| Compound | Symmetry | Case | Method | Remark | Formation energy from the elements [eV per atom] | experiment |
|---|---|---|---|---|---|---|
| ordered W0.5Mo0.5N | Pmc21 | - | PBEsol | - | -0.5 | - |
| TaZrHf2Si8 | C222 | - | SevenNet-l3i5 (machine-learned potential) | - | -0.5 | - |
| Bi2Sb2STe5 | Pm | 2D slab, 1-layer | PBE+D3(BJ) | - | -0.1 | - |
| AlGa2In3P6 | C2 | - | r2SCAN | - | -0.5 | - |
| niobium oxydiiodide (NbOI2) | C2 | - | PBE+D3(BJ) | - | -1.5 | - |
| MoPI | P63mc | - | PBE+D3(BJ) | - | -0.1 | - |
| InYTeSe | R3m | - | MACE-MPA-0 (machine-learned potential) | - | -1.2 | - |
| HgCd3SSe3 | R3m | - | PBEsol | - | -0.5 | - |
| Sc3B5As4P4 | Pm | - | PBEsol | - | -0.3 | - |
| WHfO5 | Pm | - | optB88-vdW | doubtful: it includes the strain energy of another functional's geometry | -2.9 | - |
| TaAl | Cmmm | - | PBE | - | -0.2 | TaAl (phase not stated): formation enthalpy = -19.2 kcal/mol, or -0.416 eV/atom (298 K) |
| ordered InTe0.5Se0.5 | R3m | - | PBE+D3(BJ) | - | -0.4 | - |
| Ti2HfSnO8 | P3m1 | - | MACE-MPA-0+D3(BJ) (machine-learned potential) | - | -2.7 | - |
| ordered Si0.375Ge0.625 | P-43m | - | PET-OMat-S (machine-learned potential) | - | 0.0 | - |
| Al3TaTi2 | Pmmm | - | RPBE | doubtful: it includes the strain energy of another functional's geometry | -0.3 | - |
| Nb3S3Te2Se | - | 2D slab | PBEsol | - | -0.8 | - |
| Ga2MnTi | Pmmm | - | PBEsol | - | -0.3 | - |
| CsSbO2 | C2/c | - | LAK | doubtful: it includes the strain energy of another functional's geometry | -1.7 | - |
| ordered SiSe1.5S0.5 | - | 2D slab | PBE | - | -0.5 | - |
| AgAlSb4O12 | P2/m | - | r2SCAN+D3(BJ) | doubtful: it includes the strain energy of another functional's geometry | -1.6 | - |
| bismuth tellurium chloride (BiTeCl) | P63mc | 2D slab, 1-layer | PBE+D3(BJ) | - | -0.5 | - |
| Sn2SSe3 | Pc | sheet, 1 layer | rev-vdW-DF2 | - | -0.3 | - |
| In2SeS | R3m | sheet, 1 layer | PBE+D3(BJ) | - | -0.5 | - |
| TiNiSi4 | R-3m | - | PBE | - | -0.3 | - |
| Sc2AlN3 | C2/c | - | PET-OMat-S (machine-learned potential) | - | -1.6 | - |
| Mg3Br5Cl | - | 2D slab | PET-MAD-S 1.6 (machine-learned potential) | - | -1.9 | - |
| Zr3SiC4 | P63mc | - | PET-OMat-S (machine-learned potential) | - | -0.3 | - |
| HgZn3Cd8S2Se10 | P1 | - | PBE | - | -0.6 | - |
| schafarzikite-type zinc antimonite | - | - | r2SCAN+rVV10 | - | -1.5 | - |
| NbVCN | P3m1 | - | PET-OMat-S (machine-learned potential) | - | -0.7 | - |
| TaWMo2Si8 | Pmmm | - | LDA | doubtful: it includes the strain energy of another functional's geometry | -0.5 | - |
| HfZr4Se10 | R-3m | - | PET-MAD-S 1.6 (machine-learned potential) | - | -1.2 | - |